Compound; Symmetry; Method; Calculated electronic band gap [eV]
BO₄P; Pc; HSE06; 9.09
CoPtO3; C2/m; r²SCAN+U; 1.26